DFT results

Calculations on Li2Cu2NCl in Immm with r2SCAN (remark: doubtful) yield a CBM effective mass of 0.48 m_e.